Computed values

- cubic BN, Mo(B) center: r2SCAN with HSE06 band edges (remark: such peaks were too low in GaN) photoluminescence peak energy for radiative recombination of a valence-band hole with the defect in charge state 0 3.53 eV
- polar orthorhombic ZrO₂, Pdᵢ center: r2SCAN with HSE06 band edges (remark: a lower state may be missing; such peaks were too low in GaN) photoluminescence peak energy for radiative recombination of a valence-band hole with the defect in charge state 0 1.38 eV
- tetragonal rutile SnO₂, C(Sn) center: r2SCAN with HSE06 band edges (remark: such peaks were too low in GaN) peak photon energy emitted if electron capture by the +1 charge state is radiative 0.86 eV
- anosovite-type Ta₃N₅, P(N) center, on the 8f site with 4 Ta neighbours at a mean 2.12 Å: r2SCAN with HSE06 band edges (remark: such peaks were too low in GaN) peak photon energy emitted if electron capture by the +5 charge state is radiative 0.82 eV
- monoclinic HfO2 (space group P21/c), interstitial P: r2SCAN with HSE06 band edges (remark: a lower state may be missing; such peaks were too low in GaN) photoluminescence peak energy for radiative recombination of a valence-band hole with the defect in charge state -3 2.87 eV
- Cu2O (space group Pn-3m), P on Cu's site: r2SCAN with HSE06 band edges (remark: such peaks were too low in GaN) peak photon energy emitted if electron capture by the +2 charge state is radiative 1.59 eV
- hexagonal MoSi₂, Alᵢ center: r2SCAN with HSE06 band edges (remark: an unsure finite-size correction; a charge may not be stable; a lower state may be missing; the guest may have taken a host atom's site; such peaks were too low in GaN; this method missed its lab check on levels) peak photon energy emitted if electron capture by the +2 charge state is radiative 0.20 eV
- B-Ta₂O₅, Moᵢ center: r2SCAN with HSE06 band edges (remark: a lower state may be missing; an unsure finite-size correction; such peaks were too low in GaN) peak photon energy emitted if electron capture by the +5 charge state is radiative 1.49 eV
- GeSi₃ (space group P-4m2, tetragonal), H(Ge) center, an ordered alloy: r2SCAN with HSE06 band edges (remark: a less sure level; such peaks were too low in GaN; this method missed its lab check on levels) photoluminescence peak energy for radiative recombination of a valence-band hole with the defect in charge state -1 0.46 eV
- CuAu-ordered AlGaAs₂, Ru(Ga) center, an ordered alloy: r2SCAN with HSE06 band edges (remark: such peaks were too low in GaN) peak photon energy emitted if electron capture by the +1 charge state is radiative 0.81 eV
- wurtzite AlN (space group P6₃mc, hexagonal), Coᵢ center: r2SCAN with HSE06 band edges (remark: a lower state may be missing; such peaks were too low in GaN) photoluminescence peak energy for radiative recombination of a valence-band hole with the defect in charge state 0 2.85 eV
- 2H-WSe₂ (space group P6₃/mmc, hexagonal), Ag(W) center: r2SCAN+rVV10 with HSE06 band edges (remark: a lower state may be missing; such peaks were too low in GaN) peak photon energy emitted if electron capture by the 0 charge state is radiative 0.74 eV
- InAl7N8 (space group Cm), W on In's site, an ordered alloy: r2SCAN with HSE06 band edges (remark: such peaks were too low in GaN) photoluminescence peak energy for radiative recombination of a valence-band hole with the defect in charge state +1 1.61 eV
- GeAsSe (space group Pnna, orthorhombic), Br(Se) center: r2SCAN+rVV10 with HSE06 band edges (remark: such peaks were too low in GaN; this method missed its lab check on levels) photoluminescence peak energy for radiative recombination of a valence-band hole with the defect in charge state -1 1.25 eV
- tungstenite (WS₂) (space group P6₃/mmc, hexagonal), La(W) center: r2SCAN+rVV10 with HSE06 band edges (remark: the carriers may be the host's own; not converged with the cell's size; such peaks were too low in GaN; this method missed its lab check on levels) peak photon energy emitted if electron capture by the 0 charge state is radiative 1.14 eV
- 3R-MoS₂ (space group R3m, rhombohedral), Zn(Mo) center: r2SCAN+rVV10 with HSE06 band edges (remark: such peaks were too low in GaN) photoluminescence peak energy for radiative recombination of a valence-band hole with the defect in charge state -2 0.92 eV